Simulation summary

Calculations on Te2SO7 [Pmn21, no. 31] with r²SCAN+rVV10 yield an electron effective mass of 0.82 m_e.
With r²SCAN+U, we obtain for SrHfVO5 (strontium hafnium vanadium oxide) [C2/c, no. 15] an electron effective mass of 2.20 m_e.
With r²SCAN, we obtain for rubidium metavanadate (RbVO3) [Pbcm, no. 57] an electron effective mass of 6.30 m_e.
With r²SCAN, we obtain for 6H-perovskite Ba3ZnOs2O9 an electron effective mass of 8.90 m_e.